Computed values

InLa₂Zn₃Al₄ (P-4m2, No. 115) | r2SCAN | E_form: -0.47 eV atom⁻¹
KYSe₂ (R3m, No. 160) | HSE06 (remark: doubtful: it includes the strain energy of another functional's geometry) | E_form: -1.97 eV atom⁻¹
MoCoAl₂ (P4/mmm, No. 123) | SevenNet-l3i5 (machine-learned potential) (remark: not the ground state; doubtful: it relaxed to a cell whose proportions differ from the given one's by over 8%) | E_form: -0.27 eV atom⁻¹
Be₄CdZn₃Se₈ (P3m1, No. 156) | rSCAN (remark: doubtful: it includes the strain energy of another functional's geometry) | E_form: -0.82 eV atom⁻¹
MgScRhSn (F-43m, No. 216) | PET-OMAD-S (machine-learned potential) | E_form: -0.54 eV atom⁻¹
Ba₂HfS₄ (I4/mmm, No. 139) | PBEsol | E_form: -1.99 eV atom⁻¹
Cu2MgSiSeTe3 (Cm) | PBEsol | E_form: -0.29 eV atom⁻¹
Ba2AgCu2 (R-3m) | PET-MAD-S 1.6 (machine-learned potential) | E_form: -0.04 eV atom⁻¹
VWGe (P-62m, No. 189) | PBEsol | E_form: -0.05 eV atom⁻¹
TaWSiC₃ (P3m1, No. 156) | HSE06 | E_form: 0.23 eV atom⁻¹
SrGa₂H₂ (P-3m1, No. 164) | r2SCAN-L | E_form: -0.51 eV atom⁻¹
Pt₄AuCu (P4/mmm, No. 123) | r2SCAN+rVV10 | E_form: -0.03 eV atom⁻¹
Zr₃NbO₈ (P-43m, No. 215) | HSE06 | E_form: -3.23 eV atom⁻¹
Ti4Ru (I4/m) | optPBE-vdW | E_form: -0.32 eV atom⁻¹
chalcopyrite CdGeAs2 (I-42d) | PET-MAD-S 1.6 (machine-learned potential) | E_form: -0.15 eV atom⁻¹; vs experimental value: formation enthalpy -64.8 kJ/mol
Mn₂AlGe (I4mm, No. 107) | RPA@r2SCAN | E_form: -0.18 eV atom⁻¹
Ba₂CuAuO₄ (P4/mmm, No. 123) | SevenNet-0 (machine-learned potential) | E_form: -1.61 eV atom⁻¹
Ag3VS2Se2 (Cmm2) | PBEsol | E_form: -0.35 eV atom⁻¹
CrMoIr₈ (P4/m, No. 83) | PET-OMat-S (machine-learned potential) | E_form: -0.16 eV atom⁻¹
Tl₃GaO₄Cl₄ (Fmm2, No. 42) | r2SCAN+D3(BJ) | E_form: -1.07 eV atom⁻¹
RbInBr₆ (P1, No. 1) | PBEsol | E_form: -1.03 eV atom⁻¹
Na₂Ga₂S₃Se (C2, No. 5) | r2SCAN+rVV10 (remark: doubtful: it includes the strain energy of another functional's geometry) | E_form: -1.13 eV atom⁻¹
VNbCN (I4₁md, No. 109) | LDA (remark: doubtful: it includes the strain energy of another functional's geometry) | E_form: -0.95 eV atom⁻¹
TaW2MoSi8 (Pmmm) | LDA (remark: doubtful: it includes the strain energy of another functional's geometry) | E_form: -0.47 eV atom⁻¹